{"formula": "VNbCN", "sg": "P3m1", "case": "-1.5% biaxial strain in the (0001) plane", "xc": "r2SCAN meta-GGA", "calculated band-gap energy [eV]": 0.0}
{"formula": "Sc2AuZnGe2", "sg": "Pmm2, no. 25", "xc": "DFT (PBEsol)", "density [g/cm^3]": 7.976, "average nearest-neighbor distance [Å]": 2.603, "unit cell dimension a [Å]": 3.239, "length of lattice vector b [Å]": 4.305, "cell parameter along the c axis [Å]": 7.430, "average of the 3 shortest interatomic distances from the Zn site [Å]": 2.443}